First-principles data

compound; space group; method; heat of formation [eV per atom]
HfTiSn2O8; P3m1; GGA-PBE; -2.18